Calculations on the La-H pair (La$_\text{Hf}$–H$_\text{i}$) in monoclinic hafnium(IV) oxide (P2$_1$/c) (C1 geometry, q = +1) with r²SCAN yield a H-O bond distance at the defect site of 0.977 Å, a d(H···O) from the defect H to the closest acceptor it faces of 1.835 Å and a net spin magnetic moment of 1 μB.
Calculations on the Ca-H pair (Ca$_\text{Y}$–H$_\text{i}$) in cubic yttrium sesquioxide (C1 geometry, q = 0) with HSE06 at r2SCAN's lattice yield a H-O bond distance at the defect site of 0.977 Å and a d(H···O) from the defect H to the closest acceptor it faces of 1.994 Å.